{"compound": "HgBeTe2", "space_group": "I-42d", "method": "AMSET without the carriers' screening of phonons (r2SCAN's bands fitted to HSE06's, with spin-orbit coupling)", "relative contribution of polar optical phonons to hole scattering in the pure crystal at 300 K [%]": 97, "AMSET p-type PF_best/PF_worst at 300 K and the optimal doping for the best axis": 1.0, "(S²σ)_max for hole doping along the highest-PF axis (AMSET, T = 300 K) [μW/(cm K²)]": 7.3, "AMSET electrical conductivity at 300 K for a hole concentration of 10¹⁹ cm⁻³ [S/cm]": 72, "AMSET carrier mobility at a p-type doping level of 10¹⁹ cm⁻³ and T = 300 K [cm²/Vs]": 45}
{"compound": "rhombohedral AlLu₃O₆", "space_group": "#148", "system": "temperature: 300, grain: 20", "method": "Boltzmann equation in PET-MAD, on a structure that the potential relaxed and DFT didn't", "direction-averaged lattice thermal conductivity at 300 K from the phonon BTE with a machine-learning interatomic potential [W m-1 K-1]": 9.59, "lattice thermal conductivity along the most conductive direction at 300 K from the Boltzmann transport equation with a machine-learned potential [W m-1 K-1]": 9.97, "κL along the lowest-κ direction at 300 K (MLIP, BTE) [W m-1 K-1]": 8.85, "κL anisotropy (max/min) at 300 K from the phonon BTE with an ML potential": 1.13, "MLIP-BTE average κ_lat at 300 K with no isotope scattering [W m-1 K-1]": 9.59, "mean frequency-normalised phonon linewidth at 300 K from MLIP-based Boltzmann transport [%]": 1.73}
{"compound": "PdAg4", "space_group": "C2/m", "method": "DFT (r2SCAN)", "average volume per atom [Å3/atom]": 16.9}
{"compound": "monoclinic FeMg₃O₄", "space_group": "#12", "system": "temperature: 300", "method": "hybrid DFT (HSE06)", "relative weight of the four-phonon channel in the scattering of phonons that carry heat, from HSE06-based Boltzmann transport at 300 K [%]": 7.3, "κ-weighted median phonon MFP (HSE06, BTE, 300 K) [nm]": 41.4}